Calculated properties

Within PET-OMat-S+D3(BJ) (machine-learned potential), Li<sub>7</sub>TaO<sub>6</sub> (space group #146) (-1.2% biaxial strain in the (0001) plane) is found to have an energy relative to the unstrained cell of 1.622 meV/atom and a mean in-plane stress, positive in tension of -2.417 GPa.